{"compound": "Rb₃Au₄", "space_group": "R3̄m, no. 166", "method": "r²SCAN+rVV10, from the optical spectrum", "plasma energy of the free electrons [eV]": 3.62}
{"compound": "MoAlB MAB phase", "method": "r²SCAN, for the best-conducting or the mean polarisation", "energy of the lowest plasmon for the best-conducting or the mean polarisation [eV]": 23.04}
{"compound": "SrLaPt₂Sb₂", "space_group": "P6̄m2, no. 187", "method": "DFT (r2SCAN)", "resistivity at 300 K of a square wire 8 nm wide in r2SCAN [μΩ cm]": 42.3}
{"compound": "BaCa₂Bi₂", "space_group": "Pnma, no. 62", "method": "r²SCAN+rVV10", "volume [Å³ per atom]": 35.2}
{"compound": "AgNbMoO₆", "space_group": "P1̄, no. 2", "method": "DFT (r2SCAN)", "formation energy [eV per atom]": -2.07}
{"compound": "Na₃LuF₆", "space_group": "R3, no. 146", "method": "hybrid DFT (HSE06)", "theoretical band gap [eV]": 8.69}
{"compound": "Rb₂Nb₂OSe₅", "space_group": "P2₁, no. 4", "method": "r²SCAN+rVV10", "static dielectric constant": 14.7}
{"compound": "GeSi₂O₆", "space_group": "P3₁, no. 144", "method": "DFT (r2SCAN)", "density [g/cm³]": 3.20, "energy above competing phases [meV/atom]": 28, "cohesive energy [eV/atom]": 5.95}